Q: What does SevenNet-l3i5 (machine-learned potential) give for a neutral O vacancy (VO) (next to 1 Ta) in NbTaK2O6 in P4mm (30-atom cell, from the pure elements)?
A: The formation energy is 5.25 eV.